ZrNiCu (I4mm) by r2SCAN meta-GGA => abs(CQ) for Ni 9.11 MHz, highest zero-field quadrupole resonance frequency of the Ni nuclei 4.56 MHz, main component Vzz of the EFG tensor at Cu -0.89 ×10²¹ V/m², Cu quadrupolar asymmetry parameter ηQ 0.00, abs(CQ) for Cu 4.74 MHz, highest zero-field quadrupole resonance frequency of the Cu nuclei 2.37 MHz
Ce2ReAl3 (P63/mmc) by r2SCAN meta-GGA => abs(CQ) for Al 8.32 MHz, highest zero-field quadrupole resonance frequency of the Al nuclei 2.49 MHz
triclinic C11H8Cl4N3ORe (P-1) by r2SCAN+rVV10 => abs(CQ) for O 4.64 MHz, highest zero-field quadrupole resonance frequency of the O nuclei 1.38 MHz
monoclinic LiBC2O4F2·2H2O (P21/c) by r2SCAN+rVV10 => abs(CQ) for B 0.464 MHz, highest zero-field quadrupole resonance frequency of the B nuclei 0.232 MHz
monoclinic Na2(OH)F (P21/m) by r2SCAN+rVV10 => abs(CQ) for H 0.325 MHz, highest zero-field quadrupole resonance frequency of the H nuclei 0.248 MHz, main component Vzz of the EFG tensor at F -1.44 ×10²¹ V/m², F quadrupolar asymmetry parameter ηQ 0.08
monoclinic LiSrYSe3 (C2/m) by r2SCAN+rVV10 => abs(CQ) for Sr 22.5 MHz, highest zero-field quadrupole resonance frequency of the Sr nuclei 3.74 MHz, main component Vzz of the EFG tensor at Y -0.64 ×10²¹ V/m², Y quadrupolar asymmetry parameter ηQ 0.50
tetragonal Ti2NbZnN (P4/mmm) by r2SCAN meta-GGA => abs(CQ) for Nb 96.9 MHz, highest zero-field quadrupole resonance frequency of the Nb nuclei 16.1 MHz, main component Vzz of the EFG tensor at Zn 1.52 ×10²¹ V/m², Zn quadrupolar asymmetry parameter ηQ 0.00, abs(CQ) for Zn 4.50 MHz, highest zero-field quadrupole resonance frequency of the Zn nuclei 1.35 MHz
rhombohedral NaErS2 (R-3m) by r2SCAN meta-GGA => abs(CQ) for S 0.083 MHz, highest zero-field quadrupole resonance frequency of the S nuclei 0.041 MHz
triclinic InBrCl2 (P-1) by r2SCAN+rVV10 => abs(CQ) for Br 219 MHz, highest zero-field quadrupole resonance frequency of the Br nuclei 111 MHz
monoclinic Cs2TaBr4F2 (C2/m) by r2SCAN+rVV10 => abs(CQ) for Ta 1913 MHz, highest zero-field quadrupole resonance frequency of the Ta nuclei 410 MHz, main component Vzz of the EFG tensor at F 2.04 ×10²¹ V/m², F quadrupolar asymmetry parameter ηQ 0.18
tetragonal NaNi4P3 (P4/mmm) by r2SCAN meta-GGA => abs(CQ) for Ni 10.2 MHz, highest zero-field quadrupole resonance frequency of the Ni nuclei 5.48 MHz
monoclinic C16H16ClNO3 (P21) by r2SCAN+rVV10 => abs(CQ) for Cl 68.0 MHz, highest zero-field quadrupole resonance frequency of the Cl nuclei 34.1 MHz